compound, space group, case, theory, WF [eV], lab value
fcc La, Fm-3m, "(001) face, 10.2 Å film", PBE, 2.7, "La (α, hexagonal, P63/mmc): work function = 3.5 eV"
tetragonal ZnCuSrGe2, I-4m2, "(100) face, 8.5 Å film", LDA, 4.0, -
orthorhombic NbTiO4, Cmmm, "(100) face, 13.1 Å film", LDA, 5.0, -
orthorhombic AlSb, Cmcm, "(110) face, 12.5 Å film", LDA, 4.8, "AlSb (F-43m): work function = 4.86 eV (single crystal, (110) face, 300 K)"